Simulation summary

- AsBiMn2O6 (space group #62): r2SCAN+U shifted to the HSE06 gap threshold energy for direct absorption of 1 per micrometer 3.96 eV, computed absorption onset relative to the band gap 0.84 eV, threshold energy for direct absorption of 10 per micrometer 4.82 eV, direct absorption coefficient at 589 nm 0.00 per μm, ideal solar cell efficiency for a 0.5 μm thick absorber with direct absorption only 0.7 %
- chopinite Mg3O8P2: r2SCAN shifted to the HSE06 gap threshold energy for direct absorption of 1 per micrometer 7.72 eV, computed absorption onset relative to the band gap 0.67 eV, threshold energy for direct absorption of 10 per micrometer 8.63 eV, direct absorption coefficient at 589 nm 0.00 per μm, ideal solar cell efficiency for a 0.5 μm thick absorber with direct absorption only 0.0 %
- CaBiF5 (space group C2/c): r2SCAN shifted to the HSE06 gap threshold energy for direct absorption of 1 per micrometer 5.24 eV, computed absorption onset relative to the band gap 0.00 eV, threshold energy for direct absorption of 10 per micrometer 5.44 eV, direct absorption coefficient at 589 nm 0.00 per μm, ideal solar cell efficiency for a 0.5 μm thick absorber with direct absorption only 0.0 %
- Ba2CuF6 (space group C2/m): r2SCAN shifted to the HSE06 gap threshold energy for direct absorption of 1 per micrometer 5.24 eV, computed absorption onset relative to the band gap 0.82 eV, threshold energy for direct absorption of 10 per micrometer 7.39 eV, direct absorption coefficient at 589 nm 0.00 per μm, ideal solar cell efficiency for a 0.5 μm thick absorber with direct absorption only 0.0 %
- C9H15NO2 (space group P1): r2SCAN+rVV10 shifted to the HSE06 gap threshold energy for direct absorption of 1 per micrometer 5.47 eV, computed absorption onset relative to the band gap 0.22 eV, threshold energy for direct absorption of 10 per micrometer 6.93 eV, direct absorption coefficient at 589 nm 0.00 per μm, ideal solar cell efficiency for a 0.5 μm thick absorber with direct absorption only 0.0 %
- AlBr4Li (space group #112): r2SCAN+rVV10 shifted to the HSE06 gap threshold energy for direct absorption of 1 per micrometer 5.89 eV, computed absorption onset relative to the band gap 0.27 eV, threshold energy for direct absorption of 10 per micrometer 6.45 eV, direct absorption coefficient at 589 nm 0.00 per μm, ideal solar cell efficiency for a 0.5 μm thick absorber with direct absorption only 0.0 %
- Pb3FeF9·H2O (space group #2): r2SCAN+U shifted to the HSE06 gap threshold energy for direct absorption of 1 per micrometer 4.16 eV, computed absorption onset relative to the band gap 0.04 eV, threshold energy for direct absorption of 10 per micrometer 6.25 eV, direct absorption coefficient at 589 nm 0.00 per μm, ideal solar cell efficiency for a 0.5 μm thick absorber with direct absorption only 0.0 %
- Cl6GePmTl (space group #163): r2SCAN+rVV10 shifted to the HSE06 gap (remark: 4f levels left out) threshold energy for direct absorption of 1 per micrometer 4.66 eV, computed absorption onset relative to the band gap 0.21 eV, threshold energy for direct absorption of 10 per micrometer 4.77 eV, direct absorption coefficient at 589 nm 0.00 per μm, ideal solar cell efficiency for a 0.5 μm thick absorber with direct absorption only 0.0 %
- Cl8H2IK (space group #2): r2SCAN+rVV10 shifted to the HSE06 gap threshold energy for direct absorption of 1 per micrometer 2.79 eV, computed absorption onset relative to the band gap 0.04 eV, threshold energy for direct absorption of 10 per micrometer 2.81 eV, direct absorption coefficient at 589 nm 0.00 per μm, ideal solar cell efficiency for a 0.5 μm thick absorber with direct absorption only 7.2 %
- O9Ta2Zn4 (space group #60): r2SCAN shifted to the HSE06 gap threshold energy for direct absorption of 1 per micrometer 5.65 eV, computed absorption onset relative to the band gap 0.61 eV, threshold energy for direct absorption of 10 per micrometer 5.89 eV, direct absorption coefficient at 589 nm 0.00 per μm, ideal solar cell efficiency for a 0.5 μm thick absorber with direct absorption only 0.0 %
- Al2BaH8 (space group #166): r2SCAN shifted to the HSE06 gap threshold energy for direct absorption of 1 per micrometer 5.30 eV, computed absorption onset relative to the band gap 0.46 eV, threshold energy for direct absorption of 10 per micrometer 5.46 eV, direct absorption coefficient at 589 nm 0.00 per μm, ideal solar cell efficiency for a 0.5 μm thick absorber with direct absorption only 0.0 %
- Br8PbTl6 (space group #148): r2SCAN+rVV10 shifted to the HSE06 gap threshold energy for direct absorption of 1 per micrometer 3.66 eV, computed absorption onset relative to the band gap 0.04 eV, threshold energy for direct absorption of 10 per micrometer 3.79 eV, direct absorption coefficient at 589 nm 0.00 per μm, ideal solar cell efficiency for a 0.5 μm thick absorber with direct absorption only 0.7 %
- Na3Y3HfS8 (space group R-3m): r2SCAN shifted to the HSE06 gap threshold energy for direct absorption of 1 per micrometer 3.30 eV, computed absorption onset relative to the band gap 0.39 eV, threshold energy for direct absorption of 10 per micrometer 3.85 eV, direct absorption coefficient at 589 nm 0.00 per μm, ideal solar cell efficiency for a 0.5 μm thick absorber with direct absorption only 2.4 %
- SmYS2I2 (space group Pmm2): r2SCAN+rVV10 shifted to the HSE06 gap (remark: 4f levels left out) threshold energy for direct absorption of 1 per micrometer 3.72 eV, computed absorption onset relative to the band gap 0.23 eV, threshold energy for direct absorption of 10 per micrometer 3.92 eV, direct absorption coefficient at 589 nm 0.00 per μm, ideal solar cell efficiency for a 0.5 μm thick absorber with direct absorption only 0.5 %
- KTlBeBr4 (space group P21/m): r2SCAN shifted to the HSE06 gap+SOC threshold energy for direct absorption of 1 per micrometer 4.68 eV, computed absorption onset relative to the band gap 0.05 eV, threshold energy for direct absorption of 10 per micrometer 4.75 eV, direct absorption coefficient at 589 nm 0.00 per μm, ideal solar cell efficiency for a 0.5 μm thick absorber with direct absorption only 0.0 %
- C6H10N4O6 (space group #15): r2SCAN+rVV10 shifted to the HSE06 gap threshold energy for direct absorption of 1 per micrometer 5.20 eV, computed absorption onset relative to the band gap 0.09 eV, threshold energy for direct absorption of 10 per micrometer 5.68 eV, direct absorption coefficient at 589 nm 0.00 per μm, ideal solar cell efficiency for a 0.5 μm thick absorber with direct absorption only 0.0 %
- KNa2HfF8 (space group P2/m): r2SCAN shifted to the HSE06 gap threshold energy for direct absorption of 1 per micrometer 4.23 eV, computed absorption onset relative to the band gap 0.00 eV, threshold energy for direct absorption of 10 per micrometer 4.51 eV, direct absorption coefficient at 589 nm 0.00 per μm, ideal solar cell efficiency for a 0.5 μm thick absorber with direct absorption only 0.0 %
- RbCe2Br7 (space group Cmmm): r2SCAN+U shifted to the HSE06 gap threshold energy for direct absorption of 1 per micrometer 4.98 eV, computed absorption onset relative to the band gap 0.75 eV, threshold energy for direct absorption of 10 per micrometer 5.87 eV, direct absorption coefficient at 589 nm 0.00 per μm, ideal solar cell efficiency for a 0.5 μm thick absorber with direct absorption only 0.0 %
- C15H12O2 (space group P21): r2SCAN+rVV10 shifted to the HSE06 gap threshold energy for direct absorption of 1 per micrometer 5.06 eV, computed absorption onset relative to the band gap 0.17 eV, threshold energy for direct absorption of 10 per micrometer 5.15 eV, direct absorption coefficient at 589 nm 0.00 per μm, ideal solar cell efficiency for a 0.5 μm thick absorber with direct absorption only 0.0 %
- CdMg2O3 (space group #164): r2SCAN shifted to the HSE06 gap threshold energy for direct absorption of 1 per micrometer 3.96 eV, computed absorption onset relative to the band gap 0.32 eV, threshold energy for direct absorption of 10 per micrometer 4.52 eV, direct absorption coefficient at 589 nm 0.00 per μm, ideal solar cell efficiency for a 0.5 μm thick absorber with direct absorption only 0.1 %
- C8H6N2O4 (space group #20): r2SCAN+rVV10 shifted to the HSE06 gap threshold energy for direct absorption of 1 per micrometer 3.62 eV, computed absorption onset relative to the band gap 0.24 eV, threshold energy for direct absorption of 10 per micrometer 3.63 eV, direct absorption coefficient at 589 nm 0.00 per μm, ideal solar cell efficiency for a 0.5 μm thick absorber with direct absorption only 0.8 %
- BiLiO6Ti2 (space group #146): r2SCAN shifted to the HSE06 gap+SOC threshold energy for direct absorption of 1 per micrometer 3.79 eV, computed absorption onset relative to the band gap 0.00 eV, threshold energy for direct absorption of 10 per micrometer 4.04 eV, direct absorption coefficient at 589 nm 0.00 per μm, ideal solar cell efficiency for a 0.5 μm thick absorber with direct absorption only 0.3 %
- AsF2Rb5S4 (space group #38): r2SCAN+rVV10 shifted to the HSE06 gap threshold energy for direct absorption of 1 per micrometer 3.59 eV, computed absorption onset relative to the band gap 0.39 eV, threshold energy for direct absorption of 10 per micrometer 4.25 eV, direct absorption coefficient at 589 nm 0.00 per μm, ideal solar cell efficiency for a 0.5 μm thick absorber with direct absorption only 1.0 %
- LuGaTeO6 (space group P312): r2SCAN shifted to the HSE06 gap threshold energy for direct absorption of 1 per micrometer 5.28 eV, computed absorption onset relative to the band gap 0.23 eV, threshold energy for direct absorption of 10 per micrometer 5.91 eV, direct absorption coefficient at 589 nm 0.00 per μm, ideal solar cell efficiency for a 0.5 μm thick absorber with direct absorption only 0.0 %